Simulation summary

the dissociation step SiH₃CH₃(ad) → CH₃(ad) + SiH₃(ad) on Co/Si-terminated CoSi(100) precovered with 13.7 × 10¹⁴ Si atoms/cm² (1.17 nm² cell) was studied in RPBE//rev-vdW-DF2 (remark: not checked against measurements), where its reaction energy (each species adsorbed separately) equals -1.31 eV.

B_Ga-Mg_Ga in GaN (charge 0, C1 symmetry, local vibrational mode: the 9th highest of 9, in a phonon gap) was studied in r²SCAN, where its share of the mode's kinetic energy (on an N 1.55 Å from the defect's B) equals 0.27, its share of the mode's kinetic energy (on the defect's B) equals 0.19, its share of the mode's kinetic energy (on an N 1.49 Å from the defect's B) equals 0.17, its share of the mode's kinetic energy (on an N 1.53 Å from the defect's B) equals 0.16 and its share of the mode's kinetic energy (on a nearby Mg) equals 0.04.

a t-HfO₂ (101) slab in vacuum (P42/nmc, 6 cation layers) (indexed on a 3.6 × 3.6 × 5.2 Å cell, with 2 H2O taken up on each face, doped with 1 Si for Hf per 45 Å² cell, dopants in the second cation layer at the face with the lower vacuum level before doping) was studied in LDA on r2SCAN+rVV10 geometries (remark: not checked against measurements), where its solution energy (taking up α-cristobalite and giving off monoclinic HfO2) equals 0.419 eV per Si.

Interstitial indium diffusion in cubic Y₂O₃ (space group #206) (path: the lowest for long-range travel, charge +1) was studied in r²SCAN (remark: not checked against measurements), where its lowest principal value of the saddle's elastic dipole less the ground state's orientation average (positive if it expands the crystal) equals 0.3 eV, its middle principal value of the saddle's elastic dipole less the ground state's orientation average (positive if it expands the crystal) equals 5.0 eV and its highest principal value of the saddle's elastic dipole less the ground state's orientation average (positive if it expands the crystal) equals 7.9 eV.

Within HSE06, a vacancy of Zr in ZrSiO4 (space group I41/amd) (charge -1, spin 1/2, about C1 symmetry, nucleus: Si with 4 O at 1.58 to 1.66 Å, 3.25 Å from the atom with the most spin) (remark: this charge is never the stable one; the state is in doubt; the isotropic part lacks core polarization) is found to have an isotropic ²⁹Si hyperfine coupling a of 0.68 MHz and an axial ²⁹Si hyperfine coupling b (A∥ = a + 2b) of -0.36 MHz.

Within a collision-limit estimate on ωB97M(2)//PBE0-D3(BJ), the gas-phase reaction Sr(C5Me5)2 → Sr(C5Me5) + C5Me5 (remark: not checked against measurements) is found to have a log10 of an upper bound on the high-pressure rate constant in s⁻¹ (200 °C) of -16.8, a log10 of an upper bound on the high-pressure rate constant in s⁻¹ (300 °C) of -10.5 and a log10 of an upper bound on the high-pressure rate constant in s⁻¹ (400 °C) of -6.1.

Within LDA + Landauer transport, Mn at the Σ5(001) twist GB in fcc Cu (substituting for Cu, 3.13 solute atoms per nm²) (remark: the same calculation in r2SCAN missed its lab check on pure metals' clean boundaries; what a magnetic solute adds depends strongly on the functional; may not be converged) is found to have a specific resistance of one spin channel alone (spin up) of 0.338 fΩ m² and a specific resistance of one spin channel alone (spin down) of 0.863 fΩ m².

Si–Ge bond cleavage in SiH₂(GeH₃)-GeH₃ (a cluster model of SiGe) by F⁻ in aqueous solution (6 further explicit waters, etchant at 1 mol/L, associative path) was studied in LC-ωPBE-D3(BJ)/SMD//B3LYP-D4 (remark: this method missed its lab check), where its Gibbs energy of the reactant complex relative to the separated reactants (25 °C) equals 10.6 kJ/mol, its Gibbs energy of the first transition state relative to the separated reactants (Si-F forms, 25 °C) equals 52.3 kJ/mol, its Gibbs energy of the first intermediate relative to the separated reactants (adduct, 25 °C) equals 49.0 kJ/mol, its Gibbs energy of the second intermediate relative to the separated reactants (with the bond broken and a new group on the center, 25 °C) equals 89.9 kJ/mol, its Gibbs energy of the third intermediate relative to the separated reactants (with the bond broken and a new group on the center, 25 °C) equals 86.7 kJ/mol and its Gibbs energy of the fourth transition state relative to the separated reactants (H transfer, 25 °C) equals 87.6 kJ/mol.